ordered Hf0.5Zr0.5O2 (Pc), vacancy–hydrogen defect pair (V_Hf–H_i), polar orthorhombic phase, Hf and Zr in alternate (001) planes, charge -3, atom: O with 1 H at 0.97 Å, 1 Hf at 2.14 Å and 1 Zr at 2.18 Å, 1.0 Å from the defect by r²SCAN → QTAIM atomic charge of O in the ground state -1.37 e, Bader charge difference Δq of O (defective minus pristine crystal) -0.05 e
am-Al2O3 with a surface OH concentration of 7.2 per nm², surface O atom (bonded to H and Al, and to C of the adsorbate; 1.4 Å below the adsorbate-free surface's top heavy atom) beside intact adsorbed CH2, coverage = 0.90/nm2 by r2SCAN on r2SCAN+rVV10 geometries (remark: one small patch, and a learned potential made the glass; the surface is metastable, as it has a lower form; at best metastable, as a reacted form is lower; a bond of the surface opens) → atoms-in-molecules (AIM) charge on O in the ground state -1.24 e, QTAIM charge of O in the presence of the core hole, including the hole's charge -0.76 e
am-HfO2 with a surface OH concentration of 6.7 per nm², surface O atom (bonded to 3 Hf, and to Al of the adsorbate; 2.9 Å below the adsorbate-free surface's top heavy atom) beside intact adsorbed AlMe2(OiPr), coverage = 0.84/nm2 by r2SCAN on r2SCAN+rVV10 geometries (remark: one small patch, and a learned potential made the glass) → atoms-in-molecules (AIM) charge on O in the ground state -1.46 e, QTAIM charge of O in the presence of the core hole, including the hole's charge -0.88 e
am-InGaZnO4 with a surface OH concentration of 6.9 per nm², surface O atom (bonded to Zn and Ga, and to Al of the adsorbate; 0.6 Å below the adsorbate-free surface's top heavy atom) beside the adsorbed product of the step O-AlMe(OiPr)* + H2O → O-Al(OH)(OiPr)* + CH4 (earlier: AlMe2(OiPr) monomer binds at O-H and loses Me as CH4), coverage = 0.86/nm2 by r2SCAN on r2SCAN+rVV10 geometries (remark: one small patch, and a learned potential made the glass; the surface is metastable, as it has a lower form; the product may have lower forms) → atoms-in-molecules (AIM) charge on O in the ground state -1.43 e, QTAIM charge of O in the presence of the core hole, including the hole's charge -0.84 e
rutile O2Sn (P4_2/mnm), vacancy–hydrogen defect pair (V_Sn–H_i), charge -3, atom: O with 2 Sn at 1.93 to 1.95 Å, 2.2 Å from the defect by r²SCAN → QTAIM atomic charge of O in the ground state -1.25 e, Bader charge difference Δq of O (defective minus pristine crystal) 0.04 e
monoclinic O2Zr, fluorine–hydrogen defect pair (F_i–H_i), in the q = 0 charge state by r²SCAN → atoms-in-molecules (AIM) charge of one oxygen atom 0.7 Å from the defect's center -1.34 e, atoms-in-molecules (AIM) charge of one zirconium atom 1.9 Å from the defect's center 2.69 e, atoms-in-molecules (AIM) charge of one zirconium atom 2.1 Å from the defect's center 2.68 e, atoms-in-molecules (AIM) charge of one oxygen atom 2.3 Å from the defect's center -1.35 e, atoms-in-molecules (AIM) charge of one zirconium atom 2.5 Å from the defect's center 2.65 e, atoms-in-molecules (AIM) charge of one oxygen atom 2.9 Å from the defect's center -1.36 e
orthorhombic Hf0.5Zr0.5O2 thin film between (111)-oriented TiN electrodes, with 5.6 additional oxygen atoms per square nanometer, added O atom (bonded to 4 Ti at 1.91 to 2.00 Å; 2.6 Å into the electrode from the electrode's outer plane that the polarization points towards) at interstitial O (2.6 Å into the electrode from the electrode's outer plane that the polarization points towards) in a stack by r²SCAN (remark: one small model of the interface; the oxide has a head-to-head domain wall) → oxygen net charge from Bader partitioning of the ground-state density -1.19 e
GaN (P6_3mc), O substituting for N at an extrinsic stacking fault (ESF) on (0001), in the q = +1 charge state by r²SCAN → Bader charge on O at the site closest to the fault plane -1.34 e, nearest-neighbour distance of O at the site closest to the fault plane 2.028 Å, Bader charge of O far from the fault -1.35 e, nearest-neighbor distance of O far from the fault 2.029 Å
(101) surface of α-cristobalite SiO2 with a single-silanol density of 4.9 nm⁻², O atom (in C6H18HfMgN3O; bonded to Hf and Mg; accepting an H bond from O) of the adsorbed product of the step Mg-O-H* + Hf(NMe2)4 → Mg-O-Hf(NMe2)3* + HNMe2 (earlier: MgCp2 binds at O-H and loses Cp as CpH, then H2O replaces the grafted group's Cp with OH, releasing CpH), coverage = 0.61/nm2 by r2SCAN on r2SCAN+rVV10 geometries (remark: the product may have lower forms) → atoms-in-molecules (AIM) charge on O in the ground state -1.32 e, QTAIM charge of O in the presence of the core hole, including the hole's charge -0.77 e, core-hole-induced increase in the adsorbate's Bader electron count (overestimates CT) 0.10
0.25 ML O(fcc)/Ir(111)-(2×2), surface O atom (bonded to Ir, and to Si of the adsorbate; 0.8 Å above the adsorbate-free surface's top heavy atom) beside reacted SiH2 (split into SiH (on Ir and O) and H (on Ir)), coverage = 0.98/nm2 by r2SCAN on r2SCAN+rVV10 geometries (remark: other products may be lower) → atoms-in-molecules (AIM) charge on O in the ground state -1.26 e, QTAIM charge of O in the presence of the core hole, including the hole's charge -0.83 e
an extra O atom in amorphous W2C, in one cell, at the most stable site, with nearby atoms W 2.12, W 2.17, W 2.18, W 2.18, W 2.23 Å away by r²SCAN (remark: a learned potential made the glass) → O net atomic charge (Bader partitioning) -1.26 e, approximate partial atomic volume of oxygen 4.7 Å3, maximum host-atom displacement d_max (found for tungsten) 0.21 Å
gaseous pentaethoxoniobium (Nb(OEt)5), O atom (bonded to C and Nb; one of 5 alike), free gas-phase molecule by r2SCAN on r2SCAN+rVV10 geometries → atoms-in-molecules (AIM) charge on O in the ground state -1.15 e, QTAIM charge of O in the presence of the core hole, including the hole's charge -0.70 e, spread of the O 1s initial-state shifts across like atoms (highest minus lowest) 0.20 eV
RuSi (Pm-3m), oxygen interstitial migration, highest-energy TS for 3D migration, O coordination: 1 Si + 2 Ru by r²SCAN → partial charge on oxygen from Bader analysis -1.47 e, volume of the O atom's Bader basin 8.4 Å3
hexagonal La2O3 (P-3m1), N on O's site next to a vacancy of La, charge +2, on the O site with 4 La at 2.37 to 2.45 Å by r²SCAN → atoms-in-molecules (AIM) charge of one oxygen atom 1.6 Å from the defect's center -0.76 e, atoms-in-molecules (AIM) charge of one oxygen atom 2.0 Å from the defect's center -0.70 e, atoms-in-molecules (AIM) charge of one oxygen atom 3.0 Å from the defect's center -1.40 e, atoms-in-molecules (AIM) charge of one oxygen atom 3.1 Å from the defect's center -1.32 e, atoms-in-molecules (AIM) charge of one lanthanum atom 3.2 Å from the defect's center 2.09 e, atoms-in-molecules (AIM) charge of one oxygen atom 3.3 Å from the defect's center -1.41 e
clean cubic TaN(100) in a distorted geometry, O atom (bonded to C, and to Ta of the surface; O-C 1.28 Å, O-surface Ta 2.10 Å; one of 2 alike) of intact adsorbed Mo(CO)6, coverage = 0.65/nm2 by r2SCAN on r2SCAN+rVV10 geometries (remark: the thin slab distorts; the surface is metastable, as it has a lower form) → atoms-in-molecules (AIM) charge on O in the ground state -1.19 e, QTAIM charge of O in the presence of the core hole, including the hole's charge -0.76 e, core-hole-induced increase in the adsorbate's Bader electron count (overestimates CT) 0.86
bixbyite In2O3, vacancy–hydrogen defect pair (V_O–H_i), in the q = +1 charge state by r²SCAN (remark: the H fills the vacancy) → atoms-in-molecules (AIM) charge of one oxygen atom 3.3 Å from the defect's center -1.28 e, atoms-in-molecules (AIM) charge of one oxygen atom 3.6 Å from the defect's center -1.28 e, atoms-in-molecules (AIM) charge of one oxygen atom 3.7 Å from the defect's center -1.28 e
a-HfO2 between two TiN(001) contacts, added O atom (bonded to 1 Ti at 1.89 Å and 2 Hf at 2.00 to 2.05 Å; 1.7 Å into the amorphous HfO2 from the electrode's outer plane) at interstitial O (1.7 Å into the amorphous HfO2 from the electrode's outer plane) in a stack by r²SCAN (remark: one small model of the interface; the stack has a lower, rebuilt form; includes a wider rearrangement of the stack; atoms move off their sites) → oxygen net charge from Bader partitioning of the ground-state density -1.27 e, number of electrons gained by the core-ionized atom in bands within ~1 eV of EF 0.00
alpha-quartz GeO2, fluorine substitutional on oxygen (F_O), charge +1, atom: O with 2 Ge at 1.72 to 1.78 Å, 2.8 Å from the defect by r²SCAN → QTAIM atomic charge of O in the ground state -1.23 e, Bader charge difference Δq of O (defective minus pristine crystal) 0.03 e
β-Ga2O3 (C2/m), bismuth substitutional on gallium (Bi_Ga), defect charge +2, Ga site with CN = 6, host d(Ga–O) = 1.94–2.07 Å by r²SCAN → O Bader charge averaged over 6 atoms located 2.1 Å from the center of the defect -1.22 e, Ga Bader charge averaged over 4 atoms located 3.2 Å from the center of the defect 2.00 e, atoms-in-molecules (AIM) charge of one oxygen atom 3.3 Å from the defect's center -1.29 e, Ga Bader charge averaged over 3 atoms located 3.4 Å from the center of the defect 1.91 e, atoms-in-molecules (AIM) charge of one oxygen atom 3.4 Å from the defect's center -1.29 e
(110) surface of molybdenum with a 2×1 superstructure of oxygen in threefold hollows at half-monolayer coverage, surface O atom (bonded to 3 Mo, and to Si of the adsorbate; 0.3 Å above the adsorbate-free surface's top heavy atom) beside reacted SiH3(NMe2) (split into C2H8NSi (on Mo and O) and H (on Mo)), coverage = 0.89/nm2 by r2SCAN on r2SCAN+rVV10 geometries (remark: other products may be lower) → atoms-in-molecules (AIM) charge on O in the ground state -1.44 e, QTAIM charge of O in the presence of the core hole, including the hole's charge -0.92 e
Si(100)-(2×1) with the dangling bond of every dimer atom saturated by one H, O atom (in C5H13AlO; bonded to C and Al, and to Si of the surface) of reacted AlMe2(OiPr) (inserted into a surface Si-Si bond), coverage = 0.85/nm2 by r2SCAN on r2SCAN+rVV10 geometries (remark: other products may be lower) → atoms-in-molecules (AIM) charge on O in the ground state -1.46 e, QTAIM charge of O in the presence of the core hole, including the hole's charge -0.88 e, core-hole-induced increase in the adsorbate's Bader electron count (overestimates CT) 0.21
bare CoSi2(111), ending in a Si-Co-Si trilayer, O atom (bonded to C, and to Si of the surface) of intact adsorbed CF3COOH, coverage 0.91 per nm² by r2SCAN on r2SCAN+rVV10 geometries (remark: at best metastable, as a reacted form is lower) → atoms-in-molecules (AIM) charge on O in the ground state -1.37 e, QTAIM charge of O in the presence of the core hole, including the hole's charge -0.82 e, core-hole-induced increase in the adsorbate's Bader electron count (overestimates CT) 0.43
rock-salt MgO, boron substitutional on magnesium (B_Mg), in the q = -1 charge state by r²SCAN → atoms-in-molecules (AIM) charge of one oxygen atom 1.4 Å from the defect's center -1.78 e, O Bader charge averaged over 4 atoms located 2.4 Å from the center of the defect -1.62 e, Mg Bader charge averaged over 4 atoms located 2.6 Å from the center of the defect 1.67 e, atoms-in-molecules (AIM) charge of one oxygen atom 3.0 Å from the defect's center -1.64 e, Mg Bader charge averaged over 4 atoms located 3.0 Å from the center of the defect 1.67 e, atoms-in-molecules (AIM) charge of one oxygen atom 3.3 Å from the defect's center -1.67 e
bare W(110) slab, O atom (in CO; bonded to C, and to 2 W of the surface) of reacted W(CO)6 (split into C5O5W (on W) and CO (on W)), coverage = 0.88/nm2 by r2SCAN on r2SCAN+rVV10 geometries (remark: other products may be lower) → atoms-in-molecules (AIM) charge on O in the ground state -1.18 e, QTAIM charge of O in the presence of the core hole, including the hole's charge -0.78 e, core-hole-induced increase in the adsorbate's Bader electron count (overestimates CT) 0.89